Computed values

| Crystal | Space group | Theory | Mean plasma frequency [eV] |
|---|---|---|---|
| Re$_2$Cu$_8$Al$_5$ | #164 | r²SCAN+rVV10, from the Fermi surface | 5.02 |
| YAgHg | #187 | r²SCAN+rVV10, from the Fermi surface | 4.30 |
| BaIr$_2$As$_2$ | #139 | r²SCAN+rVV10, from the Fermi surface | 4.20 |
| Mg3Ni20P6 | Fm-3m | r²SCAN, from the Fermi surface | 1.16 |
| Ta$_3$Te$_4$ | #176 | r²SCAN+rVV10, from the Fermi surface | 1.92 |
| Ta$_2$Ni$_2$Ru | #139 | r²SCAN, from the Fermi surface | 2.98 |
| ReAlB | Cmcm | r²SCAN+rVV10, from the Fermi surface | 4.48 |
| NiAs-type ScTe | P63/mmc | r²SCAN+rVV10, from the Fermi surface | 3.21 |